Calculated properties

Q: What does DFT-r2SCAN give for orthorhombic Lu$_2$ScInGaN$_5$ (space group Imm2, orthorhombic) (remark: doubtful: the cell and its end members may not have kept one structure)?
A: The excess enthalpy over a mechanical mixture of Imm2 Sc$_3$InGaN$_5$ and Imm2 Lu$_3$InGaN$_5$ is 8.623 meV/atom.